Simulation summary

We ran r²SCAN+rVV10 on O/W(110) with 7.1 O atoms nm⁻² adsorbed on the originally clean surface (0.85 nm² cell) (remark: from a provisional projection) and found that its mean ICOHP of the intact back bonds to W before the modification (surface W bonded to 1 O of the added atoms) is -2.60 eV and its mean ICOHP of the intact back bonds to W after the modification (surface W bonded to 1 O of the added atoms) is -2.42 eV. We ran DFT-r2SCAN on an O atom (bonded to 1 In and 2 Ga; 3.67 Å from the defect) at interstitial H (charge -1; as H on metal; nearest metals In at 1.8 Å, In at 2.0 Å, Ga at 2.8 Å, In at 3.0 Å and In at 3.6 Å) in non-crystalline In-Ga oxide of metal composition In:Ga = 1:2 (remark: not checked against measurements; a learned potential made the glass; usually not the lowest form at this charge; includes a lasting rearrangement of the glass; without the cell's charged background, about 0.2 eV higher per unit of positive charge; with the core hole its sign may differ) and found that its initial-state O 1s binding-energy shift (relative to its element's mean in the defect-free film) is 0.25 eV and its initial-state O 1s binding-energy shift (relative to the same atom without the defect) is -0.24 eV.